compound  space group  case  method  result
ThTe (thorium telluride)  #225  (100) slab  DFT-r2SCAN  specific surface energy 0.49 J/m²
Ba2AgAlSi2 (barium silver aluminum silicide)  #115  -  r2SCAN+rVV10  magnetic moment 0.00 μ_B/atom
SrPd2P2 (strontium palladium phosphide)  #139  -  DFT-PBE  D_calc 6.71 g/cc; decomposition energy ΔEd (compound minus competing phases) -5 meV atom⁻¹; atomisation energy per atom 4.04 eV/atom; density of states at the Fermi level 0.39 per eV per atom
HfCu4Al8 intermetallic  #139  -  DFT-r2SCAN  magnetic moment 0.00 μ_B/atom